DFT results

With SOGGA, we obtain for the (101) facet of YV2Al4 [I4/mmm] (4.1 Å thick layer) (remark: doubtful: it includes the strain energy of another functional's geometry) a specific surface energy of 1.97 J m⁻².

With GGA-PBEsol, we obtain for the (110) facet of B19 MoPt (4.6 Å thick layer) a specific surface energy of 2.88 J m⁻².

Calculations on the (010) facet of MgBe2Te3 [Cc] (18.9 Å thick layer) with r²SCAN yield a specific surface energy of 0.40 J m⁻².

With PET-OMat-S (machine-learned potential), we obtain for the (11-20) facet of YNi2Cu [R-3m] (8.1 Å thick layer) a specific surface energy of 1.54 J m⁻².

With r²SCAN, we obtain for the (11-20) surface of HgIn4As4Se [R3m] (6.5 Å film) a specific surface energy of 0.53 J m⁻².

With PET-OMat-S (machine-learned potential), we obtain for the (100) facet of In3GaP4 [I-42m] (14.4 Å thick layer) a specific surface energy of 0.86 J m⁻².

With HSE03, we obtain for the (100) facet of Hf2Nb2CN2 [Imm2] (8.8 Å thick layer) (remark: doubtful: it includes the strain energy of another functional's geometry) a specific surface energy of 1.75 J m⁻².

With LDA, we obtain for the (110) facet of CdZnTe2 [Pmc2_1] (7.7 Å thick layer) (remark: doubtful: it includes the strain energy of another functional's geometry) a specific surface energy of 0.39 J m⁻².